O-deficient, Mg-doped monoclinic ZrO$_2$ (P21/c), 3.12% of cation sites holding Mg and 1.56% of O sites empty for charge neutrality, Zr$_{31}$MgO$_{63}$ SQS supercell, one configuration, matched to the polar phase's (001) plane at -3% biaxial strain, own lowest-energy orientation
functional: r2SCAN+rVV10
remark: not checked against measurements
average low-frequency dielectric constant at constant strain: 18.1
static ε$_{zz}$ at fixed strain, z along the film normal, the long axis along z and the twofold axis normal to z: 15.7
ε$_∞$ (mean): 4.84
ε$_{min}$^S (static, smallest principal value): 15.5
intermediate principal static dielectric constant at constant strain: 19.0
highest principal component of the static clamped-strain permittivity: 19.7

tetragonal polymorph of ZrO$_2$ (P42/nmc) with 6.25% of its cations replaced by Sr, one cation plane normal to the polar phase's b axis being filled before the adjacent one is started, and 3.12% of its O sites left vacant to balance the charge, supercell of Zr$_{30}$Sr$_2$O$_{62}$, σ$_{ij}$ = 0 for all components
functional: DFT-r2SCAN
remark: the same calculation in r2SCAN+rVV10 missed its lab check
average low-frequency dielectric constant at constant strain: 36.5
ε$_{min}$^S (static, smallest principal value): 32.7
intermediate principal static dielectric constant at constant strain: 36.9
highest principal component of the static clamped-strain permittivity: 40.0

ZrO$_2$ in the tetragonal P42/nmc phase with 3.12% magnesium and 6.25% niobium substitution on the cation sublattice, cell and ions relaxed to zero stress, single Zr$_{29}$Nb$_2$MgO$_{64}$ SQS cell
functional: DFT-PBEsol
remark: the same calculation in r2SCAN+rVV10 missed its lab check
average low-frequency dielectric constant at constant strain: 55.2
ε$_{min}$^S (static, smallest principal value): 20.2
intermediate principal static dielectric constant at constant strain: 69.6
highest principal component of the static clamped-strain permittivity: 75.6

ZrO$_2$ in the tetragonal P42/nmc phase with 6.25% cerium substitution on the cation sublattice, Zr$_{30}$Ce$_2$O$_{64}$ SQS supercell, one configuration, matched to the polar phase's (111) plane at -3% biaxial strain, own lowest-energy orientation
functional: r2SCAN+rVV10
remark: this method missed its lab check; the tetragonal cell is distorted, and is tetragonal only on average
average low-frequency dielectric constant at constant strain: 27.3
static permittivity normal to the film at fixed strain, with its fourfold axis at about 55° to the film's normal: 24.0
ε$_{min}$^S (static, smallest principal value): 16.9
intermediate principal static dielectric constant at constant strain: 27.7
highest principal component of the static clamped-strain permittivity: 37.3

ZrO$_2$ in the monoclinic P21/c phase with cation-site fractions of 6.25% Y and 6.25% Sc and a compensating O-site vacancy fraction of 3.12%, cell and ions relaxed to zero stress, single Zr$_{28}$Y$_2$Sc$_2$O$_{62}$ SQS cell
functional: DFT-r2SCAN
average low-frequency dielectric constant at constant strain: 19.5
ε$_{min}$^S (static, smallest principal value): 16.9
intermediate principal static dielectric constant at constant strain: 20.0
highest principal component of the static clamped-strain permittivity: 21.5

Hf$_{0.5}$Zr$_{0.5}$O$_2$ in the polar orthorhombic Pca2_1 phase, (001) thin film under +3% biaxial strain, one quasirandom Hf$_{16}$Zr$_{16}$O$_{64}$ supercell
functional: DFT-r2SCAN
remark: not checked against measurements
average low-frequency dielectric constant at constant strain: 28.5
film k value (static, out-of-plane, fixed strain): 29.2
ε$_∞$ (mean): 4.84
ε$_{aa}$(0) at fixed strain, a being the long axis: 21.4
clamped static relative permittivity along b: 34.9
κ along the polar axis c (static, fixed strain): 29.2

m-ZrO$_2$ (space group P21/c) with substitutional V at 12.5% of cation sites and N at 6.25% of anion sites, cell and ions relaxed to zero stress, single Zr$_{28}$V$_4$O$_{60}$N$_4$ SQS cell
functional: r2SCAN+rVV10
average low-frequency dielectric constant at constant strain: 21.3
ε$_{min}$^S (static, smallest principal value): 17.3
intermediate principal static dielectric constant at constant strain: 22.7
highest principal component of the static clamped-strain permittivity: 23.9

LaAlO$_3$ perovskite, monodomain C2/c phase under 0% (110) epitaxial strain, pseudocubic axes chosen so that a ≤ b, 0 K, lattice vectors fixed
functional: DFT (LDA)
remark: not checked against measurements; its symmetry isn't settled
average static dielectric constant: 25.4
through-thickness static relative permittivity: 26.6
static dielectric constant along a: 25.5
static permittivity in the b direction: 25.5
static dielectric constant along c: 25.4

HfO$_2$ in the monoclinic P21/c phase with cation-site fractions of 3.12% Y and 3.12% Gd and a compensating O-site vacancy fraction of 1.56%, cell and ions relaxed to zero stress, single Hf$_{30}$YGdO$_{63}$ SQS cell
functional: r2SCAN+rVV10
average low-frequency dielectric constant at constant strain: 17.2
ε$_{min}$^S (static, smallest principal value): 14.4
intermediate principal static dielectric constant at constant strain: 18.0
highest principal component of the static clamped-strain permittivity: 19.3

tetragonal ZrO$_2$ in P42/nmc with La at 6.25% and Y at 6.25% of the cation sites and O vacancies at 3.12% of the O sites for charge neutrality, cell and ions relaxed to zero stress, single Zr$_{28}$La$_2$Y$_2$O$_{62}$ SQS cell
functional: DFT-PBEsol
remark: the same calculation in r2SCAN+rVV10 missed its lab check
average low-frequency dielectric constant at constant strain: 36.7
ε$_{min}$^S (static, smallest principal value): 26.5
intermediate principal static dielectric constant at constant strain: 36.6
highest principal component of the static clamped-strain permittivity: 47.2

m-HfO$_2$ (space group P21/c) with substitutional La at 3.12% of cation sites and F at 1.56% of anion sites, cell and ions relaxed to zero stress, single Hf$_{31}$LaO$_{63}$F SQS cell
functional: DFT (LDA)
average low-frequency dielectric constant at constant strain: 17.6
ε$_{min}$^S (static, smallest principal value): 14.4
intermediate principal static dielectric constant at constant strain: 18.4
highest principal component of the static clamped-strain permittivity: 20.1

anatase TiO2 with 1 Al for Ti and 1 Cl for O in 8 formula units, lowest arrangement found, stress-free, space group P1, the ideal anatase cell's axes a ≤ b, single domain at 0 K and fixed strain
functional: DFT (LDA)
remark: the same calculation in r2SCAN+rVV10 missed its lab check; the cell is polar, so this may be a frozen ferroelectric's response
average static dielectric constant: 42.7
static dielectric constant along a: 37.9
static permittivity in the b direction: 62.6
static dielectric constant along c: 27.6

SrTiO$_3$ (perovskite, 8 f.u. cell, 1 Y in place of Ti, 1 F in place of O), lowest-energy config. found, stress = 0, SG P1, pseudocubic a ≤ b ≤ c, single domain, 0 K, const. strain
functional: r2SCAN+rVV10 with PBEsol's Born charges and ε∞
remark: this method missed its lab check; the cell is polar, so this may be a frozen ferroelectric's response; omits the quantum motion that keeps real SrTiO3 non-polar
average static dielectric constant: 61.1
static dielectric constant along a: 74.1
static permittivity in the b direction: 61.3
static dielectric constant along c: 48.0

t-Hf$_{0.5}$Zr$_{0.5}$O$_2$:Sr (P42/nmc) with 6.25% Sr on the cation sublattice and 3.12% charge-compensating V_O on the O sublattice, Hf$_{15}$Zr$_{15}$Sr$_2$O$_{62}$ SQS supercell, one configuration, matched to the polar phase's (111) plane at +2% biaxial strain, own lowest-energy orientation
functional: DFT-r2SCAN
remark: the same calculation in r2SCAN+rVV10 missed its lab check; the tetragonal cell is distorted, and is tetragonal only on average
average low-frequency dielectric constant at constant strain: 33.2
static permittivity normal to the film at fixed strain, with its fourfold axis at about 55° to the film's normal: 25.1
ε$_{min}$^S (static, smallest principal value): 23.1
intermediate principal static dielectric constant at constant strain: 26.8
highest principal component of the static clamped-strain permittivity: 49.6

HfO$_2$, tetragonal, S.G. P42/nmc, film constrained in plane to the (101) net of the polar phase, biaxially strained by -1%, in its own energetically favored orientation
functional: r2SCAN+rVV10
remark: this method missed its lab check; functionals disagree widely
average low-frequency dielectric constant at constant strain: 59.3
static permittivity normal to the film at fixed strain, with its fourfold axis at about 45° to the film's normal: 55.6
ε$_{min}$^S (static, smallest principal value): 16.6
intermediate principal static dielectric constant at constant strain: 73.1
highest principal component of the static clamped-strain permittivity: 88.1

perovskite CaHfO3, (111) film at 0% biaxial strain, space group P21/c, pseudocubic axes a ≤ b ≤ c, single domain at 0 K and fixed strain
functional: DFT (LDA)
remark: not checked against measurements
average static dielectric constant: 30.6
through-thickness static relative permittivity: 30.4
static dielectric constant along a: 41.0
static permittivity in the b direction: 25.5
static dielectric constant along c: 25.5

ZrO$_2$ in the tetragonal P42/nmc phase with 3.12% indium and 3.12% niobium substitution on the cation sublattice, cell and ions relaxed to zero stress, single Zr$_{30}$InNbO$_{64}$ SQS cell
functional: DFT-HSE06
remark: the same calculation in r2SCAN+rVV10 missed its lab check
average low-frequency dielectric constant at constant strain: 57.8
ε$_{min}$^S (static, smallest principal value): 18.4
intermediate principal static dielectric constant at constant strain: 75.0
highest principal component of the static clamped-strain permittivity: 79.9

polar o-Hf$_{0.5}$Zr$_{0.5}$O$_2$ with 6.25% of the cations replaced by La and 1.56% of the O sites left vacant as compensation, (001) thin film under +1% biaxial strain, one quasirandom Hf$_{15}$Zr$_{15}$La$_2$O$_{63}$ supercell
functional: DFT (LDA)
remark: not checked against measurements
average low-frequency dielectric constant at constant strain: 24.5
film k value (static, out-of-plane, fixed strain): 25.4
ε$_∞$ (mean): 5.29
ε$_{aa}$(0) at fixed strain, a being the long axis: 21.6
clamped static relative permittivity along b: 26.5
κ along the polar axis c (static, fixed strain): 25.4

tetragonal (P42/nmc) HfO2 with Ga on 12.5% of the cation sites and Ta on 12.5% of the cation sites, stress-free, one quasi-random Hf24Ga4Ta4O64 cell
functional: DFT-PBEsol
remark: the same calculation in r2SCAN+rVV10 missed its lab check; the tetragonal cell is distorted, and is tetragonal only on average; the cell is held, and may deform if free; functionals disagree widely
average low-frequency dielectric constant at constant strain: 55.2
ε$_{min}$^S (static, smallest principal value): 19.0
intermediate principal static dielectric constant at constant strain: 59.7
highest principal component of the static clamped-strain permittivity: 86.8

Ruddlesden-Popper phase Ca$_2$HfO$_4$, (001) film at 0% biaxial strain, space group Pbca, the ideal Ruddlesden-Popper cell's axes a ≤ b, single domain at 0 K and fixed strain
functional: DFT-PBEsol
remark: not checked against measurements
average static dielectric constant: 19.2
through-thickness static relative permittivity: 14.4
static dielectric constant along a: 21.5
static permittivity in the b direction: 21.5
static dielectric constant along c: 14.4

tetragonal (P42/nmc) HfO2 with Zr on 50% of the cation sites, with the dopants filling adjacent cation planes in turn, normal to the polar phase's b axis, stress-free, Hf16Zr16O64 cell
functional: DFT-r2SCAN
remark: the same calculation in r2SCAN+rVV10 missed its lab check; functionals disagree widely
average low-frequency dielectric constant at constant strain: 77.6
ε$_{min}$^S (static, smallest principal value): 17.4
intermediate principal static dielectric constant at constant strain: 104.5
highest principal component of the static clamped-strain permittivity: 110.7

t-ZrO$_2$:Zn (P42/nmc) with 3.12% Zn on the cation sublattice and 1.56% charge-compensating V_O on the O sublattice, Zr$_{31}$ZnO$_{63}$ SQS supercell, one configuration, matched to the polar phase's (111) plane at +2% biaxial strain, own lowest-energy orientation
functional: DFT-PBEsol
remark: the same calculation in r2SCAN+rVV10 missed its lab check; the tetragonal cell is distorted, and is tetragonal only on average
average low-frequency dielectric constant at constant strain: 36.7
static permittivity normal to the film at fixed strain, with its fourfold axis at about 55° to the film's normal: 30.6
ε$_{min}$^S (static, smallest principal value): 21.9
intermediate principal static dielectric constant at constant strain: 38.2
highest principal component of the static clamped-strain permittivity: 49.9

t-ZrO$_2$:Gd (P42/nmc) with 6.25% Gd on the cation sublattice and 1.56% charge-compensating V_O on the O sublattice, Zr$_{30}$Gd$_2$O$_{63}$ SQS supercell, one configuration, matched to the polar phase's (111) plane at +2% biaxial strain, own lowest-energy orientation
functional: DFT-r2SCAN
remark: the same calculation in r2SCAN+rVV10 missed its lab check; the tetragonal cell is distorted, and is tetragonal only on average; functionals disagree widely
average low-frequency dielectric constant at constant strain: 48.0
static permittivity normal to the film at fixed strain, with its fourfold axis at about 55° to the film's normal: 29.1
ε$_{min}$^S (static, smallest principal value): 21.0
intermediate principal static dielectric constant at constant strain: 34.4
highest principal component of the static clamped-strain permittivity: 88.8

SrTiO$_3$ perovskite, (110) film clamped to the lattice of CaRuO3, space group Imm2, pseudocubic axes a ≤ b, single domain at 0 K and fixed strain
functional: r2SCAN+rVV10 with PBEsol's Born charges and ε∞
remark: this method missed its lab check; a very soft mode makes the permittivity uncertain normal to the film; functionals disagree over twofold along one direction; functionals disagree on whether it's polar; the cell is polar, so this may be a frozen ferroelectric's response; omits the quantum motion that keeps real SrTiO3 non-polar
average static dielectric constant: 590
through-thickness static relative permittivity: 1220
static dielectric constant along a: 830
static permittivity in the b direction: 840
static dielectric constant along c: 112

nitrogen-doped TiO$_2$ anatase with interstitial hydrogen (1 N in place of O and 1 H_int in 16 formula units), lowest arrangement found, stress-free, space group Pm, the ideal anatase cell's axes a ≤ b, single domain at 0 K and fixed strain
functional: DFT (LDA)
remark: the same calculation in r2SCAN+rVV10 missed its lab check
average static dielectric constant: 43.3
static dielectric constant along a: 50.0
static permittivity in the b direction: 52.6
static dielectric constant along c: 27.4

rutile TiO$_2$ with 1 Sc_Ti and 1 H_i per 8-f.u. cell, most stable of the configurations considered, sp. gr. P1, a ≤ b (ideal rutile axes), single domain at 0 K, cell fixed at its stress-free shape and volume
functional: DFT (LDA)
remark: the same calculation in r2SCAN+rVV10 missed its lab check; undoped rutile TiO2 comes out much too soft
average static dielectric constant: 87.0
static dielectric constant along a: 79.7
static permittivity in the b direction: 90.3
static dielectric constant along c: 90.9

t-Hf$_{0.5}$Zr$_{0.5}$O$_2$:Ba (P42/nmc) with 6.25% Ba on the cation sublattice and 3.12% charge-compensating V_O on the O sublattice, cell and ions relaxed to zero stress, single Hf$_{15}$Zr$_{15}$Ba$_2$O$_{62}$ SQS cell
functional: DFT-r2SCAN
remark: the same calculation in r2SCAN+rVV10 missed its lab check; the tetragonal cell is distorted, and is tetragonal only on average; linear only in small fields
average low-frequency dielectric constant at constant strain: 30.4
ε$_{min}$^S (static, smallest principal value): 24.6
intermediate principal static dielectric constant at constant strain: 30.1
highest principal component of the static clamped-strain permittivity: 36.7

t-Hf$_{0.75}$Zr$_{0.25}$O$_2$:Ga (P42/nmc) with 6.25% Ga on the cation sublattice and 1.56% charge-compensating V_O on the O sublattice, cell and ions relaxed to zero stress, single Hf$_{23}$Zr$_7$Ga$_2$O$_{63}$ SQS cell
functional: r2SCAN+rVV10
remark: this method missed its lab check; the tetragonal cell is distorted, and is tetragonal only on average; the cell is held, and may deform if free; functionals disagree widely
average low-frequency dielectric constant at constant strain: 48.1
ε$_{min}$^S (static, smallest principal value): 31.3
intermediate principal static dielectric constant at constant strain: 48.1
highest principal component of the static clamped-strain permittivity: 64.9

Te-doped monoclinic Hf$_{0.5}$Zr$_{0.5}$O$_2$ (P21/c) with 12.5% of cation sites substituted, cell and ions relaxed to zero stress, single Hf$_{14}$Zr$_{14}$Te$_4$O$_{64}$ SQS cell
functional: DFT-HSE06
average low-frequency dielectric constant at constant strain: 22.5
ε$_{min}$^S (static, smallest principal value): 18.1
intermediate principal static dielectric constant at constant strain: 22.5
highest principal component of the static clamped-strain permittivity: 27.0

rutile TiO$_2$ supercell (8 formula units) containing 1 oxygen vacancy and 2 Ga substituting for Ti, (101) layer lattice-matched by strain to MoO$_2$, lowest in energy of the arrangements tried, space group P1, parent rutile cell axes, single domain under constant strain at 0 K
functional: r2SCAN+rVV10 with PBEsol's Born charges and ε∞
remark: this method missed its lab check; for one orientation of the dopants; undoped rutile TiO2 comes out much too soft
average static dielectric constant: 76.1
through-thickness static relative permittivity: 48.9
static dielectric constant along a: 59.6
static permittivity in the b direction: 116
static dielectric constant along c: 53.0

rutile TiO2, (101) film at 0% biaxial strain, space group I212121, the ideal rutile cell's axes, single domain at 0 K and fixed strain
functional: DFT-PBEsol
remark: the same calculation in r2SCAN+rVV10 missed its lab check; functionals disagree over twofold along one direction; its symmetry isn't settled; undoped rutile TiO2 comes out much too soft
average static dielectric constant: 483
through-thickness static relative permittivity: 700
static dielectric constant along a: 288
static permittivity in the b direction: 290
static dielectric constant along c: 870

SrTiO$_3$ (perovskite, 8 f.u. cell, 1 Al in place of Ti, 1 F in place of O), lowest-energy config. found, stress = 0, SG P1, pseudocubic a ≤ b ≤ c, single domain, 0 K, const. strain
functional: DFT (LDA)
remark: the same calculation in r2SCAN+rVV10 missed its lab check; the cell is polar, so this may be a frozen ferroelectric's response; omits the quantum motion that keeps real SrTiO3 non-polar
average static dielectric constant: 152
static dielectric constant along a: 149
static permittivity in the b direction: 144
static dielectric constant along c: 164